Simulation summary

Calculations on CaCoF6 in R-3 with r²SCAN+U+rVV10 yield a shear modulus of 19 GPa and an E-modulus of 47 GPa. Calculations on BaY2(SeO3)4 in P-1 with r²SCANh yield a net magnetization of 0.00 Bohr magnetons per atom. Experiment gives SrAl2SiO3N2 (P212121) a density of 3.701 g/cm³ (orthorhombic, calculated from lattice parameters). With HSE06, we obtain for SrAl2SiO3N2 in P212121 a calculated minimum direct band gap of 5.26 eV, a calculated band gap in the presence of spin-orbit coupling of 5.26 eV, a crystal density of 3.62 g cm⁻³ and an E_compound − E_competing phases of 6 meV/atom. With r2SCAN, we obtain for the (010) surface of Dy3MgIn in Cmcm a surface energy σ of 1.17 J/m^2.